Computed values

Task: estimate the LDA (VWN) result for Zr2S2SeTe (P3m1).
Answer: density of states within about 0.2 eV of the Fermi energy 0.252 states/eV per atom